am-InGaZnO4, Zn atom (bonded to 4 O; 3.33 Å from the defect) at an O vacancy holding one H (charge -1; as H on metal; the missing O was bonded to 1 Ga and 2 Zn; nearest metals Ga at 1.7 Å, Zn at 1.9 Å, Zn at 2.1 Å, Ga at 3.2 Å and Ga at 3.6 Å)
functional: DFT-r2SCAN
remark: such values missed their lab check; a learned potential made the glass; it may ionize in a larger cell; metals trap two of the electrons, and in HSE06 such forms are almost never as stable as charge +1
zinc-67 quadrupolar coupling C_Q: 31.2 MHz
EFG asymmetry parameter η: 0.30